| Formula | Symmetry | Method | Result |
|---|---|---|---|
| Rh13Ir3 | Amm2, orthorhombic | r2SCAN meta-GGA | states at the Fermi level per eV per atom of its element (Rh 4d) 1.42; states at the Fermi level per eV per atom of its element (Ir 5d) 1.04 |
| Y2Pt9In | P4/mmm | r2SCAN meta-GGA | states at the Fermi level per eV per atom of its element (Y 4d) 0.23; states at the Fermi level per eV per atom of its element (Pt 5d) 0.79; states at the Fermi level per eV per atom of its element (In 5s) 0.098; states at the Fermi level per eV per atom of its element (In 5p) 0.15 |
| SnNbTe2 | P-6m2 | r²SCAN+rVV10 | states at the Fermi level per eV per atom of its element (Sn 5s) 0.094; states at the Fermi level per eV per atom of its element (Sn 5p) 0.43; states at the Fermi level per eV per atom of its element (Nb 4d) 1.30; states at the Fermi level per eV per atom of its element (Te 5s) 0.009; states at the Fermi level per eV per atom of its element (Te 5p) 0.19 |
| Sc6Pd7Al16 | Fm-3m, cubic | r2SCAN meta-GGA | states at the Fermi level per eV per atom of its element (Sc 3d) 1.13; states at the Fermi level per eV per atom of its element (Pd 4d) 0.18; states at the Fermi level per eV per atom of its element (Al 3p) 0.26 |
| Ca2RuIr3Ga4 | P-4m2, tetragonal | r2SCAN meta-GGA | states at the Fermi level per eV per atom of its element (Ca 3d) 0.15; states at the Fermi level per eV per atom of its element (Ru 4d) 1.32; states at the Fermi level per eV per atom of its element (Ir 5d) 0.45; states at the Fermi level per eV per atom of its element (Ga 4s) 0.047; states at the Fermi level per eV per atom of its element (Ga 4p) 0.24 |
| V2MnIr2CuGa2 | P-4m2, tetragonal | r2SCAN meta-GGA | states at the Fermi level per eV per atom of its element (V 3d) 0.76; states at the Fermi level per eV per atom of its element (Mn 3d) 0.51; states at the Fermi level per eV per atom of its element (Ir 5d) 0.22; states at the Fermi level per eV per atom of its element (Cu 3d) 0.054; states at the Fermi level per eV per atom of its element (Ga 4s) 0.012; states at the Fermi level per eV per atom of its element (Ga 4p) 0.090 |
| Zr6PTe2 | P-62m, hexagonal | r2SCAN meta-GGA | states at the Fermi level per eV per atom of its element (Zr 4d) 1.44; states at the Fermi level per eV per atom of its element (P 3p) 0.13; states at the Fermi level per eV per atom of its element (Te 5s) 0.018; states at the Fermi level per eV per atom of its element (Te 5p) 0.13 |
| Sr2MgPd3Zn4 | P-4m2, tetragonal | r2SCAN meta-GGA | states at the Fermi level per eV per atom of its element (Sr 4d) 0.56; states at the Fermi level per eV per atom of its element (Pd 4d) 0.17; states at the Fermi level per eV per atom of its element (Zn 3d) 0.007 |
| NiFe2Te2 | Ibam | r²SCAN+rVV10 | states at the Fermi level per eV per atom of its element (Ni 3d) 0.081; states at the Fermi level per eV per atom of its element (Fe 3d) 0.10; states at the Fermi level per eV per atom of its element (Te 5s) 0.001; states at the Fermi level per eV per atom of its element (Te 5p) 0.048 |
| Ce2NbReN6 | P21/c, monoclinic | r2SCAN meta-GGA | states at the Fermi level per eV per atom of its element (Ce 5d) 0.086; states at the Fermi level per eV per atom of its element (Ce 4f) 1.38; states at the Fermi level per eV per atom of its element (Nb 4d) 0.39; states at the Fermi level per eV per atom of its element (Re 5d) 1.15; states at the Fermi level per eV per atom of its element (N 2p) 0.13 |
| Sr3Ir4Ga2 | C2/m, monoclinic | r2SCAN meta-GGA | states at the Fermi level per eV per atom of its element (Sr 4d) 0.19; states at the Fermi level per eV per atom of its element (Ir 5d) 0.52; states at the Fermi level per eV per atom of its element (Ga 4s) 0.031; states at the Fermi level per eV per atom of its element (Ga 4p) 0.25 |
| Ba3ZnAl4 | Pmmn, orthorhombic | r2SCAN meta-GGA | states at the Fermi level per eV per atom of its element (Ba 5d) 0.59; states at the Fermi level per eV per atom of its element (Zn 3d) 0.008; states at the Fermi level per eV per atom of its element (Al 3p) 0.31 |
| Mg2Ag8Au | C2/m, monoclinic | r2SCAN meta-GGA | states at the Fermi level per eV per atom of its element (Ag 4d) 0.035; states at the Fermi level per eV per atom of its element (Au 5d) 0.062 |
| Pd3ZnB | Cc | r2SCAN meta-GGA | states at the Fermi level per eV per atom of its element (Pd 4d) 0.13; states at the Fermi level per eV per atom of its element (Zn 3d) 0.004; states at the Fermi level per eV per atom of its element (B 2p) 0.22 |
| Hf3Ni2Rh2As4 | Pm, monoclinic | r2SCAN meta-GGA | states at the Fermi level per eV per atom of its element (Hf 5d) 0.57; states at the Fermi level per eV per atom of its element (Ni 3d) 0.56; states at the Fermi level per eV per atom of its element (Rh 4d) 0.85; states at the Fermi level per eV per atom of its element (As 4s) 0.019; states at the Fermi level per eV per atom of its element (As 4p) 0.29 |
| Sc3AsP2 | P-3m1, trigonal | r2SCAN meta-GGA | states at the Fermi level per eV per atom of its element (Sc 3d) 0.13; states at the Fermi level per eV per atom of its element (As 4s) 0.00; states at the Fermi level per eV per atom of its element (As 4p) 0.098; states at the Fermi level per eV per atom of its element (P 3p) 0.072 |
| Ce5Cm3N8 | R-3m, rhombohedral | r2SCAN meta-GGA | states at the Fermi level per eV per atom of its element (Ce 5d) 0.23; states at the Fermi level per eV per atom of its element (Ce 4f) 1.89; states at the Fermi level per eV per atom of its element (Cm 6d) 0.24; states at the Fermi level per eV per atom of its element (Cm 5f) 0.060; states at the Fermi level per eV per atom of its element (N 2p) 0.034 |
| Ta3VW6 | P21/m, monoclinic | r2SCAN meta-GGA | states at the Fermi level per eV per atom of its element (Ta 5d) 0.33; states at the Fermi level per eV per atom of its element (V 3d) 0.54; states at the Fermi level per eV per atom of its element (W 5d) 0.41 |
| MoSi2-type Hf2Cu | I4/mmm, tetragonal | r2SCAN meta-GGA | states at the Fermi level per eV per atom of its element (Hf 5d) 0.39; states at the Fermi level per eV per atom of its element (Cu 3d) 0.058 |
| Ca7As3N2 | Cmmm | r²SCAN+rVV10 | states at the Fermi level per eV per atom of its element (Ca 3d) 0.12; states at the Fermi level per eV per atom of its element (As 4s) 0.025; states at the Fermi level per eV per atom of its element (As 4p) 0.98; states at the Fermi level per eV per atom of its element (N 2p) 0.31 |
| La12Al5Sn | Immm, orthorhombic | r2SCAN meta-GGA | states at the Fermi level per eV per atom of its element (La 5d) 0.92; states at the Fermi level per eV per atom of its element (La 4f) 0.082; states at the Fermi level per eV per atom of its element (Al 3p) 0.39; states at the Fermi level per eV per atom of its element (Sn 5s) 0.013; states at the Fermi level per eV per atom of its element (Sn 5p) 0.17 |
| Ag4Br5Cl2 | P-1, triclinic | r²SCAN+rVV10 | states at the Fermi level per eV per atom of its element (Ag 4d) 0.38; states at the Fermi level per eV per atom of its element (Br 4p) 0.50; states at the Fermi level per eV per atom of its element (Cl 3p) 0.46 |
| CaCoGa3 | Pnma | r2SCAN meta-GGA | states at the Fermi level per eV per atom of its element (Ca 3d) 0.37; states at the Fermi level per eV per atom of its element (Co 3d) 1.03; states at the Fermi level per eV per atom of its element (Ga 4s) 0.040; states at the Fermi level per eV per atom of its element (Ga 4p) 0.32 |
| Ca2Pt3Al | R-3m, rhombohedral | r2SCAN meta-GGA | states at the Fermi level per eV per atom of its element (Ca 3d) 0.24; states at the Fermi level per eV per atom of its element (Pt 5d) 0.22; states at the Fermi level per eV per atom of its element (Al 3p) 0.43 |
| Y5IrAg4 | P4/mmm, tetragonal | r2SCAN meta-GGA | states at the Fermi level per eV per atom of its element (Y 4d) 0.78; states at the Fermi level per eV per atom of its element (Ir 5d) 0.57; states at the Fermi level per eV per atom of its element (Ag 4d) 0.065 |
| NiCu | Pmmn, orthorhombic | r2SCAN meta-GGA | states at the Fermi level per eV per atom of its element (Ni 3d) 1.76; states at the Fermi level per eV per atom of its element (Cu 3d) 0.19 |
| ScAu4Zn2Al | R-3m, rhombohedral | r2SCAN meta-GGA | states at the Fermi level per eV per atom of its element (Sc 3d) 0.95; states at the Fermi level per eV per atom of its element (Au 5d) 0.069; states at the Fermi level per eV per atom of its element (Zn 3d) 0.007; states at the Fermi level per eV per atom of its element (Al 3p) 0.27 |
| La3Pt7Au2 | R-3m | r2SCAN meta-GGA | states at the Fermi level per eV per atom of its element (La 5d) 0.51; states at the Fermi level per eV per atom of its element (La 4f) 0.062; states at the Fermi level per eV per atom of its element (Pt 5d) 0.41; states at the Fermi level per eV per atom of its element (Au 5d) 0.095 |
| Zr2Te3 | C2/m | r²SCAN+rVV10 | states at the Fermi level per eV per atom of its element (Zr 4d) 0.99; states at the Fermi level per eV per atom of its element (Te 5s) 0.009; states at the Fermi level per eV per atom of its element (Te 5p) 0.11 |
| MnFeNi14 | P4/mmm, tetragonal | r2SCAN meta-GGA | states at the Fermi level per eV per atom of its element (Mn 3d) 0.26; states at the Fermi level per eV per atom of its element (Fe 3d) 0.34; states at the Fermi level per eV per atom of its element (Ni 3d) 1.05 |
| NdFeGe2 | P-1 | r2SCAN meta-GGA | states at the Fermi level per eV per atom of its element (Nd 5d) 0.41; states at the Fermi level per eV per atom of its element (Fe 3d) 0.73; states at the Fermi level per eV per atom of its element (Ge 4s) 0.032; states at the Fermi level per eV per atom of its element (Ge 4p) 0.17 |
| La2NiP | Cmcm, orthorhombic | r²SCAN+rVV10 | states at the Fermi level per eV per atom of its element (La 5d) 0.63; states at the Fermi level per eV per atom of its element (La 4f) 0.051; states at the Fermi level per eV per atom of its element (Ni 3d) 0.47; states at the Fermi level per eV per atom of its element (P 3p) 0.049 |